DFT results

Compound; Symmetry; System; Functional; Remark; Result
first transition state for cleavage of the Si-N bond in the silicon nitride cluster model Si(NH₂)(OH)₂-NHSiH₃ by aqueous H₂PO₄⁻; -; "3 further explicit waters, etchant at 1 mol/L, associative path; at this point: Si-O forms"; B3LYP-D4/C-PCM; -; "Si–N distance to the leaving group 1.700 Å; absolute value of the imaginary frequency 100 cm⁻¹; length of the partially formed Si-O bond 2.400 Å; angle between the incoming and leaving groups at the reaction center 77 deg"
HCHO(a) → HCO(a) + H(a) on Ru(0001) precovered with 1.3 2,3-dimethylbutadiene/nm²; -; 1.59 nm² cell, dmbd: 2,3-dimethylbutadiene; rev-vdW-DF2; "this method missed its lab check on clean surfaces' barriers; any barrier to entering the layer is left out"; transition-state energy relative to the gas-phase reactant -1.31 eV
an O vacancy near the interface of amorphous Al2O3 on amorphous SiO2; -; 5.2 Å into the amorphous Al2O3 from interface 1; TASK; "one site in one model; shallow levels aren't counted; a nearby site is lower; a lower state of another sort isn't counted; includes a wider rearrangement of the stack; a lower structure may be missing"; "stable defect charge at E_F − E_V = 0, with E_V that of a-Al₂O₃ 2 e; stable charge state at the CBM of amorphous Al₂O₃ -2 e"
rutile TiO₂ codoped with 1 Lu_Ti and 1 Ta_Ti per 16 f.u.; -; lowest arrangement found, stress-free, space group Cm, the ideal rutile cell's axes a ≤ b; GGA-PBEsol; "the same calculation in PBEsol on the r2SCAN+rVV10 structure missed its lab check; the rutile cell can't hold a distortion that may lower it"; "ion-clamped dielectric constant in the a direction 6.86; b-axis optical permittivity 6.86; high-frequency relative permittivity parallel to the c axis 8.00"
diamond cubic Si; Fd-3m; In on Si's site next to Pt on Si's site, charge 0, spin 1/2, about Cs symmetry, nucleus: Pt with 3 Si at 2.32 to 2.34 Å and 1 In at 2.63 Å, part of the defect, 2.34 Å from the atom with the most spin; HSE; "transition-metal guests' couplings missed their lab check; the orbital term is left out, and may be large"; anisotropic ¹⁹⁵Pt hyperfine coupling constant b (A∥ = a + 2b) 268 MHz
HF attack on a Sn(OH)₃-OSn(OH)₃ cluster representing SnO₂ with Sn–O bond rupture in aqueous medium; -; 6 further explicit waters, etchant at 1 mol/L, a path on which the metal first binds the new group; ωB97M-V/SMD//B3LYP-D4; "this method missed its lab check; the vibrations don't confirm a saddle; includes the metal's uptake of water; the metal may hold too few waters; forms with a further bridge, which can be much lower, were left out"; electronic energy of TS3 (Sn-O bond cleavage) relative to the separated reactants -179.3 kJ/mol
inward diffusion of B at the ferromagnetic Ni(100) surface; -; 1.8 B atoms/nm², from its most stable site up to 2.15 Å deep to that 2.15 to 4.3 Å deep; RPBE on rescaled rev-vdW-DF2 geometries; "not checked against measurements; a host atom moved far off its site; a whole plane shifted sideways, so it may depend on the slab's size; the saddle leads to a state with a displaced host atom; not the effective barrier, as the route passes a lower minimum that would trap the atom"; saddle-point energy relative to the initial site, ZPE not included 1.39 eV
second intermediate in the aqueous cleavage of the B-O bond of BF2-OSi(OH)3 (a cluster model of borosilicate glass) by HF with HCl; -; "3 further explicit waters, etchant at 1 mol/L, its parts already together, associative path; at this point: adduct"; B3LYP-D4/C-PCM; -; B–O distance to the leaving group 1.531 Å